Computed values

r2SCAN gives SrYb(CN2)Cl2 (Cm) an energy above the hull (EAH) of 24 meV/atom, an E_coh of 5.12 eV atom⁻¹, a calculated density of 4.50 g/cm³ and a formation energy with SOC of -1.736 eV atom⁻¹.
r2SCAN+U predicts that K2Co(SeO4)2·2H2O (P-1) has an energy above the hull (EAH) of 0.0 meV/atom and a calculated density of 3.21 g/cm³.